Computed values

| Compound | Symmetry | System | Theory | Remark | Result |
|---|---|---|---|---|---|
| tetragonal ordered Zr₂Ga₀.₅Al₀.₅ | P4/mcc | V(Al)⁰, supercell size: 24 atoms | HSE06 | - | density of states within about 0.4 eV of the Fermi energy 0.772 states/eV per atom |
| fluorite-type CoSi2 | Fm-3m | - | r2SCAN+rVV10 | - | density of states within about 0.4 eV of the Fermi energy 0.349 states/eV per atom |
| tetragonal MnB | I4₁/amd | Ni(Mn), 1 in every 16 substituted | HSE06 | - | density of states within about 0.4 eV of the Fermi energy 0.238 states/eV per atom; spin polarization near EF -8.14 %; total spin moment per cell 37.63 μ_B; maximum spin magnetic moment on a single atom 2.848 μ_B |
| Ge5Si3C6 | P1 | - | PBEsol | - | density of states within about 0.4 eV of the Fermi energy 0.113 states/eV per atom |
| Sc4Au3Sn | R-3m | Al substituting for Sn, 1 in 4 | HSE06 | - | density of states within about 0.4 eV of the Fermi energy 0.488 states/eV per atom |
| tetragonal SrPtGa₆ | P4/mmm | Ga(Pt)⁰, supercell size: 32 atoms | HISS | doubtful | density of states within about 0.4 eV of the Fermi energy 0.206 states/eV per atom |
| trigonal NbWCo₄ | P-3m1 | W(Nb)⁰, supercell size: 36 atoms | PBEsol | - | density of states within about 0.4 eV of the Fermi energy 1.482 states/eV per atom |
| WRhCo2 | Amm2 | - | r2SCAN | - | density of states within about 0.4 eV of the Fermi energy 0.596 states/eV per atom; spin polarization near EF -2.28 %; maximum spin magnetic moment on a single atom 1.206 μ_B |
| monoclinic Mg₃Pd₄As | C2/m | - | rMS-RPBEl | - | density of states within about 0.4 eV of the Fermi energy 0.342 states/eV per atom |
| tetragonal MgCo₂Sn | P4/mmm | Ga(Sn), 1 in every 8 substituted | PBEsol | - | density of states within about 0.4 eV of the Fermi energy 0.667 states/eV per atom; spin polarization near EF 0.06 %; total spin moment per cell 1.08 μ_B; maximum spin magnetic moment on a single atom 0.083 μ_B |
| rhombohedral Nb₇Rh | R-3m | - | PBEsol | - | density of states within about 0.4 eV of the Fermi energy 0.875 states/eV per atom |
| tetragonal BaPt₂Zn₄ | P4₂/mnm | Ir(Pt), 1 in every 8 substituted | r2SCAN | - | density of states within about 0.4 eV of the Fermi energy 0.287 states/eV per atom |
| orthorhombic NbV₄B₆ | Cmmm | - | PBEsol | - | density of states within about 0.4 eV of the Fermi energy 0.358 states/eV per atom |
| tetragonal Ti₅SbP₂ | I4/mcm | Cl(P), 25% Cl-doped | HSE06 | - | density of states within about 0.4 eV of the Fermi energy 0.384 states/eV per atom |
| tetragonal Ta₂NbGa₂ | P4/mbm | W(Ta), 1 in every 12 substituted | mBEEF | - | density of states within about 0.4 eV of the Fermi energy 0.352 states/eV per atom |
| tetragonal BaSr₈Ca₄ | I4/m | - | SOGGA | - | density of states within about 0.4 eV of the Fermi energy 1.391 states/eV per atom |